DFT results

compound; symmetry; system; functional; remark; result
rhombohedral Rh₂Co₅; R3̄m; -; DFT (LDA); -; "mean density of states in a window of roughly ±0.4 eV centred on EF 1.454 states/eV per atom; spin polarization P close to the Fermi level -21.01 %; maximum site-projected spin moment 1.650 Bohr magnetons"
tetragonal CoPt₄Ni₂Cu; P4mm; Ni-site Pd (Pd(Ni)) (site 2 of 2), 5.56% Pd doping; DFT (r2SCAN); -; "mean density of states in a window of roughly ±0.4 eV centred on EF 0.894 states/eV per atom; spin polarization P close to the Fermi level -50.58 %; net spin magnetisation per cell 45.69 Bohr magnetons; maximum site-projected spin moment 2.173 Bohr magnetons"
cubic K₂NbRuO₆; Fm3̄m; O-site N (N(O)), 1 out of 24; hybrid DFT (HSE06); doubtful: the cells may differ in a second way, such as a distortion that only some of them made, so their differences needn't come from the stated change; mean density of states in a window of roughly ±0.4 eV centred on EF 0.158 states/eV per atom
trigonal VPt₃Se₅Te₃; P3m1; Pt-site In (In(Pt)) (site 3 of 3), 1 out of 9; r²SCAN+D3(BJ); -; "mean density of states in a window of roughly ±0.4 eV centred on EF 0.416 states/eV per atom; spin polarization P close to the Fermi level 37.71 %; net spin magnetisation per cell 4.549 Bohr magnetons; maximum site-projected spin moment 1.901 Bohr magnetons"
monoclinic Au₆Cu₅In; P2/m; -; r²SCAN+rVV10; -; mean density of states in a window of roughly ±0.4 eV centred on EF 0.282 states/eV per atom
hexagonal Ti₆FeIn₂; P6̄2m; neutral Ti self-interstitial (Tiᵢ), 27 atoms per supercell; DFT (LDA); -; mean density of states in a window of roughly ±0.4 eV centred on EF 1.206 states/eV per atom
trigonal CuSnSb; P3m1; -; hybrid DFT (HSE06); -; mean density of states in a window of roughly ±0.4 eV centred on EF 0.347 states/eV per atom
enargite-type Cu₃SbS₄; -; Sb-site Cd (Cd(Sb)), 1 out of 4; WC; -; mean density of states in a window of roughly ±0.4 eV centred on EF 0.454 states/eV per atom
YIr2Si2; Cmme; Ta substituting for Y, 1 in 6; DFT (r2SCAN); -; mean density of states in a window of roughly ±0.4 eV centred on EF 0.402 states/eV per atom
AlB2-type NbB2; P6/mmm; Pd substituting for Nb, 1 in 8; DFT (r2SCAN); -; mean density of states in a window of roughly ±0.4 eV centred on EF 0.290 states/eV per atom
RuIr3O8; R-3; neutral Ru-on-Ir antisite, 24-atom cell; AM05; -; mean density of states in a window of roughly ±0.4 eV centred on EF 0.592 states/eV per atom
BaCaAu2; Fm-3m; neutral Ca-on-Au antisite, 32-atom cell; GAM; -; mean density of states in a window of roughly ±0.4 eV centred on EF 0.660 states/eV per atom